Computed values

CdCu₂SiSe₄ in I4̄, tetragonal | DFT-PBEsol | heat of formation: -0.35 eV atom⁻¹